Calculated properties

crystal; symmetry; system; method; result
NpSbS; P4/nmm; -; GGA-PBEsol; "theoretical density 9.784 g/cm³; mean nearest-neighbor separation 2.739 Å; cell parameter a 4.013 Å; length of lattice vector c 8.241 Å; avg. NN distance at the S site (5 neighbors) 2.833 Å"
Ni2CuIn; Fm-3m, No. 225; -; r²SCAN; "theoretical density 9.499 g/cm³; mean nearest-neighbor separation 2.561 Å; cell parameter a 5.914 Å; avg. NN distance at the In site (8 neighbors) 2.561 Å"
ZnPb2S2Se; C2, No. 5; -; GGA-PBEsol; "theoretical density 7.088 g/cm³; mean nearest-neighbor separation 2.617 Å; cell parameter a 6.552 Å; length of lattice vector c 9.896 Å; β (conventional cell) 92.16 deg; avg. NN distance at the Pb site (2 neighbors) 2.854 Å"
BaVO3; Cmmm, No. 65; -; r²SCAN; "theoretical density 6.500 g/cm³; mean nearest-neighbor separation 2.123 Å; cell parameter a 5.551 Å; b 5.552 Å; length of lattice vector c 3.917 Å; avg. NN distance at the Ba site (8 neighbors) 2.773 Å"
PbH3F2NOS; P-1; at 0.5 GPa; HSE06+D3; "theoretical density 3.967 g/cm³; mean nearest-neighbor separation 1.593 Å; avg. NN distance at the Pb site (3 neighbors) 1.730 Å"
KSc2Cl6; P-31m, No. 162; -; r²SCAN; "theoretical density 2.202 g/cm³; mean nearest-neighbor separation 2.608 Å; cell parameter a 6.462 Å; length of lattice vector c 7.125 Å; avg. NN distance at the Cl site (2 neighbors) 2.544 Å"
PbZnS2; P4/mmm, No. 123; -; r²SCAN; "theoretical density 6.405 g/cm³; mean nearest-neighbor separation 2.781 Å; cell parameter a 3.962 Å; length of lattice vector c 5.562 Å; avg. NN distance at the S site (6 neighbors) 2.794 Å"
SrMgAl4; P6/mmm, No. 191; -; r²SCAN; "theoretical density 2.718 g/cm³; mean nearest-neighbor separation 2.854 Å; cell parameter a 4.606 Å; length of lattice vector c 7.311 Å"
Cd3BeS3Se; P4/mmm, No. 123; -; r²SCAN; "theoretical density 5.529 g/cm³; mean nearest-neighbor separation 2.661 Å; cell parameter a 5.424 Å; length of lattice vector c 5.323 Å; avg. NN distance at the Be site (6 neighbors) 2.695 Å"
BaAgAl2; R-3m, No. 166; -; r²SCAN; "theoretical density 4.589 g/cm³; mean nearest-neighbor separation 2.893 Å; cell parameter a 4.480 Å; length of lattice vector c 18.69 Å; avg. NN distance at the Al site (6 neighbors) 2.747 Å"
Pd2InBi3; Amm2, No. 38; -; r²SCAN; "theoretical density 10.56 g/cm³; mean nearest-neighbor separation 2.895 Å; cell parameter a 3.339 Å; b 4.139 Å; length of lattice vector c 21.71 Å; mean distance between the Pd site and its first-shell neighbors 3.037 Å"
BaAlBr6; Fm-3m, No. 225; -; r²SCAN; "theoretical density 2.951 g/cm³; mean nearest-neighbor separation 2.565 Å; cell parameter a 11.32 Å; avg. NN distance at the Ba site (6 neighbors) 3.181 Å"